First-principles data

formula	theory	Si-Cl internuclear distance to the outgoing ligand in the undissociated reactant [Å]	overall Wiberg-Mayer bond order between the leaving ligand and the rest of the complex	inverse compliance constant of the breaking bond [N/m]	total Bader charge of the departing ligand in the reactant complex [e]	electronic dissociation energy to frozen fragments [kJ/mol]
gas-phase reaction SiF2Cl2 → SiF2Cl + Cl	PBE0-D3(BJ)	2.007	0.95	332	-0.74	476